TiTaW2 (Cmm2), (010) surface, 4.6 Å film
functional: PBE
density of states within about 0.2 eV of the Fermi level: 1.337 states/eV per atom